r²SCAN run on tetragonal SnZn₂BaSi (space group I4mm) finished: mean net atomic charge of Ba from Bader analysis = 1.24 e, mean net atomic charge of Zn from Bader analysis = 0.02 e, mean net atomic charge of Sn from Bader analysis = -0.58 e, mean net atomic charge of Si from Bader analysis = -0.71 e
r2SCAN+U+rVV10 run on tetragonal VRb₂Cl₅F (space group I4mm) finished: mean net atomic charge of Rb from Bader analysis = 0.88 e, mean net atomic charge of V from Bader analysis = 2.05 e, mean net atomic charge of Cl from Bader analysis = -0.64 e, mean net atomic charge of F from Bader analysis = -0.63 e